* ordered In0.8Al0.2P0.8As0.2 [Imm2]: DFT (PBE) average volume per atom 26 Å³/atom
* SnSi5 [I-4m2]: DFT-LDA average volume per atom 21 Å³/atom